Simulation summary

tetragonal molybdenum rhenium sulfide (MoReS6) (No. 83), at p = 6 GPa
functional: DFT (PBEsol)
density of states within about 0.2 eV of the Fermi energy: 0.344 states/eV per atom

cubic AuAgCd2 intermetallic (No. 225), in the AuAgZn2 lattice
functional: MACE-MPA-0 (machine-learned potential)
remark: without LO-TO splitting
top zone-centre optical mode: 192 cm^-1

rhombohedral BiFeO3, +1% axial strain in the [0001] direction
functional: DFT (PBEsol)
lattice constant a: 5.536 Å
c-axis length: 13.77 Å
density: 8.529 g/cc
mean nearest-neighbour (NN) spacing: 2.011 Å
shortest center-to-vertex distance in the O coordination polyhedron: 1.937 Å
largest O–ligand distance in the first coordination shell: 2.443 Å
observed: unstrained BiFeO3 (rhombohedral, R3c): a = 5.578, c = 13.862 Å (powder, XRD Rietveld); unstrained BiFeO3 (perovskite, R3c): density = 8.331 g/cm³ (from unit-cell volume)

Hf3Zr3N4O6 (Cm), +3% uniaxial strain along [010]
functional: DFT (PBE)
average volume per atom: 14 Å^3/atom

monoclinic yttrium aluminum nitride (YAl2N3) (No. 11), in the YSc2N3 lattice
functional: HSE06 hybrid DFT
computed band gap: 3.1 eV

bismuth chloride (BiCl3), ultrathin sheet
functional: SevenNet-0 (machine-learned potential)
formation enthalpy: -1.1 eV/atom

hexagonal ordered W0.5Mo0.5Ru3 (No. 187), biaxial ε∥ = -1.5%, (11-20) plane
functional: DFT (PBE)
average volume per atom: 14 Å^3/atom

trigonal Mg6S5Se (No. 156)
functional: r2SCAN meta-GGA
computed band gap: 3.3 eV